Computed values

Task: estimate the r2SCAN+rVV10 result for a surface F atom (bonded to In; level with the surface's top heavy atom) of bixbyite-type In2O3(111) fluorinated to 10.1 F atoms/nm² (remark: one of several forms of this termination).
Answer: d_F-In 1.96 Å